Crystal & Space group & Theory & Remark & Result \\
\hline
alpha-quartz GeO2 & P3121 & DFT-r2SCAN & with most of the surface rearranged & degree of elongation of the equilibrium particle shape 1; sphericity of the equilibrium crystal shape 0.91 \\
CaV3O6 & P42/nmc & DFT-r2SCAN & - & degree of elongation of the equilibrium particle shape 1.08; flatness of the minimum-surface-energy crystal shape 1; area fraction of the dominant facet family in the Wulff shape 25 %; average surface energy of the equilibrium crystal shape 1.32 J/m^2; formation energy of a 5 nm nanoparticle -2.697 eV per atom; sphericity of the equilibrium crystal shape 0.97 \\
titanium cadmium zinc boride Ti4Cd3ZnB7 & P-3m1 & DFT-r2SCAN & - & degree of elongation of the equilibrium particle shape 1; flatness of the minimum-surface-energy crystal shape 8.7; area fraction of the dominant facet family in the Wulff shape 82 %; average surface energy of the equilibrium crystal shape 0.68 J/m^2 \\
Tb$_2$Co$_7$B$_3$ & P6/mmm & DFT-r2SCAN & - & degree of elongation of the equilibrium particle shape 1; flatness of the minimum-surface-energy crystal shape 1.07; average surface energy of the equilibrium crystal shape 2.29 J/m^2; formation energy of a 5 nm nanoparticle -0.122 eV per atom; sphericity of the equilibrium crystal shape 0.97 \\
Na$_2$Mg$_5$Al$_{18}$O$_{32}$F$_2$ & R3m & DFT-r2SCAN & - & degree of elongation of the equilibrium particle shape 1; area fraction of the dominant facet family in the Wulff shape 69 % \\
Ta$_3$Mo$_3$N$_4$ & P4mm & r2SCAN+rVV10 & - & degree of elongation of the equilibrium particle shape 1; flatness of the minimum-surface-energy crystal shape 1.53; area fraction of the dominant facet family in the Wulff shape 42 %; average surface energy of the equilibrium crystal shape 2.41 J/m^2; formation energy of a 5 nm nanoparticle -0.682 eV per atom; sphericity of the equilibrium crystal shape 0.85 \\
Pd$_{15}$Se$_2$ & Pmma & DFT-r2SCAN & - & degree of elongation of the equilibrium particle shape 1.01; flatness of the minimum-surface-energy crystal shape 2.47; area fraction of the dominant facet family in the Wulff shape 51 %; average surface energy of the equilibrium crystal shape 0.88 J/m^2; formation energy of a 5 nm nanoparticle 0.059 eV per atom; sphericity of the equilibrium crystal shape 0.81 \\
Rb$_2$Co$_3$Ni$_6$In$_6$Sn$_5$ & R-3m & r2SCAN+rVV10 & - & degree of elongation of the equilibrium particle shape 1; flatness of the minimum-surface-energy crystal shape 5.5; area fraction of the dominant facet family in the Wulff shape 75 %; average surface energy of the equilibrium crystal shape 0.39 J/m^2; formation energy of a 5 nm nanoparticle -0.067 eV per atom; sphericity of the equilibrium crystal shape 0.59 \\
Sc5Ti2B8C2H2 & R-3m & DFT-r2SCAN & - & degree of elongation of the equilibrium particle shape 1; flatness of the minimum-surface-energy crystal shape 5.52; area fraction of the dominant facet family in the Wulff shape 73 %; average surface energy of the equilibrium crystal shape 0.85 J/m^2; formation energy of a 5 nm nanoparticle -0.722 eV per atom \\
Ti$_9$Si$_5$Te$_2$ & P2$_1$/c & DFT-r2SCAN & - & degree of elongation of the equilibrium particle shape 1.02; flatness of the minimum-surface-energy crystal shape 5.67 \\
Hg$_2$Tl$_7$ & P-3m1 & r2SCAN+rVV10 & - & degree of elongation of the equilibrium particle shape 1; flatness of the minimum-surface-energy crystal shape 1.03; average surface energy of the equilibrium crystal shape 0.50 J/m^2; formation energy of a 5 nm nanoparticle 0.105 eV per atom; sphericity of the equilibrium crystal shape 0.97; area fraction of {0001} facets in the Wulff shape 1 % \\
LiHf$_4$Ta$_{14}$Re$_{16}$Bi$_4$ & Cm & DFT-r2SCAN & with most of the surface rearranged & degree of elongation of the equilibrium particle shape 1; flatness of the minimum-surface-energy crystal shape 9.83; area fraction of the dominant facet family in the Wulff shape 83 %; average surface energy of the equilibrium crystal shape 0.60 J/m^2; sphericity of the equilibrium crystal shape 0.44 \\
Ba3Pt2O7 & Cc & DFT-r2SCAN & - & degree of elongation of the equilibrium particle shape 1.27; flatness of the minimum-surface-energy crystal shape 1.22; area fraction of the dominant facet family in the Wulff shape 43 %; average surface energy of the equilibrium crystal shape 0.76 J/m^2; formation energy of a 5 nm nanoparticle -1.749 eV per atom; sphericity of the equilibrium crystal shape 0.91 \\
Ba$_4$Zr$_4$Al$_{14}$Te & P4/mmm & DFT-r2SCAN & - & degree of elongation of the equilibrium particle shape 1; flatness of the minimum-surface-energy crystal shape 2.26; area fraction of the dominant facet family in the Wulff shape 52 %; average surface energy of the equilibrium crystal shape 0.63 J/m^2; formation energy of a 5 nm nanoparticle -0.331 eV per atom \\
Li$_2$CoN & C2/m & DFT-r2SCAN & - & degree of elongation of the equilibrium particle shape 1.63; flatness of the minimum-surface-energy crystal shape 1.11; area fraction of the dominant facet family in the Wulff shape 34 %; average surface energy of the equilibrium crystal shape 0.71 J/m^2; formation energy of a 5 nm nanoparticle -0.266 eV per atom; sphericity of the equilibrium crystal shape 0.86 \\
BaCaCoN$_2$ & C2/m & DFT-r2SCAN & - & degree of elongation of the equilibrium particle shape 1.04; flatness of the minimum-surface-energy crystal shape 1.33; area fraction of the dominant facet family in the Wulff shape 31 %; average surface energy of the equilibrium crystal shape 0.61 J/m^2; formation energy of a 5 nm nanoparticle -0.563 eV per atom; sphericity of the equilibrium crystal shape 0.90 \\
Ta$_3$RhGe$_2$C & P3m1 & DFT-r2SCAN & - & degree of elongation of the equilibrium particle shape 1; flatness of the minimum-surface-energy crystal shape 1.11; area fraction of the dominant facet family in the Wulff shape 37 %; average surface energy of the equilibrium crystal shape 1.41 J/m^2; formation energy of a 5 nm nanoparticle -0.147 eV per atom; sphericity of the equilibrium crystal shape 0.89 \\
Mg$_5$ZnO$_6$ & C2/m & DFT-r2SCAN & - & degree of elongation of the equilibrium particle shape 1; flatness of the minimum-surface-energy crystal shape 1; area fraction of the dominant facet family in the Wulff shape 67 %; average surface energy of the equilibrium crystal shape 1.05 J/m^2; formation energy of a 5 nm nanoparticle -2.667 eV per atom; sphericity of the equilibrium crystal shape 0.81 \\
Cd$_2$SnGeAs$_4$ & I-4 & r2SCAN+rVV10 & - & degree of elongation of the equilibrium particle shape 1; flatness of the minimum-surface-energy crystal shape 1.01; area fraction of the dominant facet family in the Wulff shape 32 %; average surface energy of the equilibrium crystal shape 0.73 J/m^2; formation energy of a 5 nm nanoparticle -0.004 eV per atom; sphericity of the equilibrium crystal shape 0.96 \\
Ti$_2$ZnO & Cmcm & DFT-r2SCAN & - & degree of elongation of the equilibrium particle shape 1.02; flatness of the minimum-surface-energy crystal shape 1.06; area fraction of the dominant facet family in the Wulff shape 36 %; average surface energy of the equilibrium crystal shape 1.60 J/m^2; formation energy of a 5 nm nanoparticle -1.307 eV per atom; sphericity of the equilibrium crystal shape 0.93 \\
Y$_3$ZrN$_4$ & Cmmm & r2SCAN+rVV10 & - & degree of elongation of the equilibrium particle shape 1.02; flatness of the minimum-surface-energy crystal shape 1; average surface energy of the equilibrium crystal shape 1.45 J/m^2; formation energy of a 5 nm nanoparticle -1.863 eV per atom; sphericity of the equilibrium crystal shape 0.81 \\
Zr$_3$TiIn$_4$Si$_6$Te$_2$ & Pm & r2SCAN+rVV10 & - & degree of elongation of the equilibrium particle shape 1.1; flatness of the minimum-surface-energy crystal shape 3.86; area fraction of the dominant facet family in the Wulff shape 68 %; average surface energy of the equilibrium crystal shape 0.57 J/m^2; formation energy of a 5 nm nanoparticle -0.418 eV per atom; sphericity of the equilibrium crystal shape 0.66 \\
Hf$_2$ZrPbB$_5$ & Cmcm & DFT-r2SCAN & - & degree of elongation of the equilibrium particle shape 1.12; flatness of the minimum-surface-energy crystal shape 7.98; area fraction of the dominant facet family in the Wulff shape 82 %; average surface energy of the equilibrium crystal shape 0.62 J/m^2; sphericity of the equilibrium crystal shape 0.48 \\
NaNb8In & Pmma & r2SCAN+rVV10 & - & degree of elongation of the equilibrium particle shape 1.09; flatness of the minimum-surface-energy crystal shape 4.87; area fraction of the dominant facet family in the Wulff shape 72 %; average surface energy of the equilibrium crystal shape 0.80 J/m^2; formation energy of a 5 nm nanoparticle 0.236 eV per atom; sphericity of the equilibrium crystal shape 0.61 \\